DFT results

* (40-1)-oriented PtIn surface (C2/m): r2SCAN WF 4.3 eV
* (10-11)-oriented Lu6MgPt7 surface (R-3): r2SCAN WF 3.5 eV